{"compound": "clean (2×2)-reconstructed GaAs(111)B surface", "system": "reaction In(CH3)3(g) → In(CH3)2* + CH3* (dissociative adsorption) at two atoms of one trimer (bare As and bare As), 1.66 nm² supercell", "method": "transition-state theory on rev-vdW-DF2//r2SCAN+rVV10", "remark": "r2SCAN+rVV10 missed its lab check on barriers", "decadic logarithm of the rate per available site in 1/s, from the gas phase over the barrier, at 1 Torr and 400 °C": -5.2, "decadic logarithm of the rate per available site in 1/s, from the gas phase over the barrier, at 1 Torr and 550 °C": -4.1, "decadic logarithm of the rate per available site in 1/s, from the gas phase over the barrier, at 1 Torr and 700 °C": -3.3, "log10 of the surface reaction rate constant in s⁻¹, starting from the adsorbed state, at 400 °C": 3.6, "log10 of the surface reaction rate constant in s⁻¹, starting from the adsorbed state, at 550 °C": 5.2, "log10 of the surface reaction rate constant in s⁻¹, starting from the adsorbed state, at 700 °C": 6.3}
{"compound": "amorphous phase of In-Ga-Zn-O with 4:1:1 cation stoichiometry", "system": "In atom (bonded to 5 O at 2.08 to 2.23 Å), quenched structure 1, no defects", "method": "HSE06 on r2SCAN geometries", "remark": "such values missed their lab check, which had only other elements; a learned potential made the glass", "C_Q (e²qQ/h) of ¹¹⁵In [MHz]": 278}